| Formula | System | Theory | Os 5d share of the orbital emptied by vertical ionization [%] | Root-mean-square radius of the orbital emptied by vertical ionization [Å] |
|---|---|---|---|---|
| gaseous OsH2 | name: osmium dihydride | ωB97M-V//ωB97X-D3(BJ) | 98 | 1.1 |